{"compound": "the gas-phase ion-pair formation e⁻ + HfF4(PH3) → HfF3(PH3)⁺ + F⁻ + e⁻", "method": "PBE0-D3(BJ)//ωB97X-D3(BJ)", "remark": "not checked against measurements", "thermochemical threshold at 0 K [eV]": 9.63}
{"compound": "polar dissociation of an isolated PH2(NH2) molecule to PH(NH2)⁺ and H⁻ by electron impact", "method": "PBE0-D3(BJ)//ωB97X-D3(BJ)", "remark": "not checked against measurements", "thermochemical threshold at 0 K [eV]": 9.97}
{"compound": "gas-phase dissociative electron attachment e⁻ + Zn(NHMe)2 → Zn(NHMe)⁻ + NHMe", "method": "B2GP-PLYP-D3(BJ)//ωB97X-D3(BJ)", "remark": "not checked against measurements", "thermochemical threshold at 0 K [eV]": 2.05}
{"compound": "the gas-phase dissociative ionization e⁻ + CoCl2(NCMe) → CoCl2⁺ + MeCN + 2 e⁻", "system": "NCMe: acetonitrile", "method": "ωB97M-V//ωB97X-D3(BJ)", "remark": "not checked against measurements", "thermochemical threshold at 0 K [eV]": 11.67}